According to PBEsol, an isolated sheet of ZnSr2O2I2 has an ionization potential (IP) of 5.15 eV.